{"compound": "ordered MoS1.5Se0.5", "space_group": "P2_1/m, no. 11", "system": "two-dimensional (2D) nanosheet, 1L", "method": "r2SCAN+D3(BJ)", "formation energy per atom [eV per atom]": -0.90}
{"compound": "CoAgAl", "space_group": "P3m1", "system": "(11-20) surface, 5.6 Å film", "method": "EAM (force field)", "surface energy per unit area [J/m^2]": 1.30}